crystal & system & method & remark & result \\
\hline
a-SiO$_{2}$ with a surface OH coverage of 4.1 per nm² & HfCl4 adsorbed on a full inhibitor layer of methanesulfonic acid (bound by MeSO3H + OH* → CH3SO3* + H2O; 3.4 per nm²), less one molecule per cell,, 1.45 nm² of surface per supercell & transition-state theory on rev-vdW-DF2//r²SCAN+rVV10 & not checked against measurements; one patch of a glass that a learned potential made; the slab has a lower form; with estimated vibrations & activation energy for molecular desorption from the Arrhenius equation at 250 °C 0.89 eV; log10 k$_{des}$ (k$_{des}$ in s⁻¹) for desorption of the intact molecule at 150 °C 7.3; log10 k$_{des}$ (k$_{des}$ in s⁻¹) for desorption of the intact molecule at 250 °C 9.3; log10 k$_{des}$ (k$_{des}$ in s⁻¹) for desorption of the intact molecule at 350 °C 10.7 \\
intermediate in the aqueous cleavage of the Si-F bond of Si(OH)3-F by H3PO4 & 3 further explicit waters, etchant at 1 mol/L, associative path; at this point: adduct & ωB97M-V/SMD//B3LYP-D4 & - & WBI of the Si–F bond to the leaving group 0.50; IAO-derived charge of the silicon center 1.93 e; IAO charge q(F) of the leaving atom -0.65 e \\
a single W adatom on one layer of pseudomorphic Pd on Ru(0001) & - & transition-state theory on r²SCAN+rVV10 & not checked against measurements; functionals disagree on its spin; the added element's arrangement is assumed; only a scale, as the barrier is under 3 kT & rate constant k$_{hop}$(400 °C) per path, easiest direction 1.2e+11 s⁻¹ \\
the reaction Mo(CH3)Cl4* + H* → MoCl4* + CH4* on Mo(110) & - & harmonic transition-state theory on optB88-vdW//rev-vdW-DF2 & the same calculation in rev-vdW-DF2 missed its lab check on barriers; the path may rise further; only an estimate, as no saddle converged; a reactant or product has no intact minimum; further bonds break past the saddle & log10 k$_{b}$ (s⁻¹ per site, unit coverages) at 300 °C 2.4 \\
monoclinic hafnium(IV) oxide & Al dopant on a Hf site, charge +1, spin 1, about C1 symmetry, nucleus: Hf with 7 O at 2.03 to 2.25 Å, 2.25 Å from the atom with the most spin & r²SCAN on HSE06 geometries & a lower, rearranged state exists; the isotropic part lacks core polarization & Hf-177 isotropic HFCC -14.8 MHz; b(¹⁷⁷Hf) in A∥ = a + 2b -0.54 MHz \\
CH$_{3}$CN adsorbed on the Al/Ni termination of NiAl(110) & - & rev-vdW-DF2 & - & intra-adsorbate C–N bond length 1.32 angstrom \\
amorphous phase of In-Ga-Zn-O with 10:1:1 cation stoichiometry & O atom (neighbours Ga at 1.87 Å (which has 4 O), In at 2.09 Å (5 O), In at 2.10 Å (4 O); 2.35 Å from the defect) at an O vacancy (charge 0; the missing O was bonded to 3 In; nearest metals In at 1.7 Å, In at 2.1 Å, In at 2.1 Å, In at 3.1 Å and In at 3.6 Å), broadening of 1 eV, energy axis shifted so the ZnO peak matches experiment & LAK with a full core hole on r²SCAN geometries & such values missed their lab check; a learned potential made the glass & O K-edge onset energy (σ = 0.25 Mb) 531.20 eV; absorption-weighted mean photon energy ⟨E⟩ at the O K edge from 528 to 548 eV 538.55 eV; energy of the sole O K-edge XANES peak 534.3 eV \\
gas-phase silylation RhCp(CO)2 + SiH4 → Rh(SiH3)(CO)2 + CpH & - & ωB97X-D3(BJ) & - & internuclear separation of the reacting Rh–C bond in the first reactant 2.23 angstrom; Mayer bond order of the reacting Rh-C bond in the first reactant 1.68; Hirshfeld partial charge on the Rh atom of the first reactant 0.21 e; R_H–Si (reacting bond in reactant 2) 1.48 angstrom; Mayer bond order in reactant 2 of the H–Si bond involved in the reaction 0.96 \\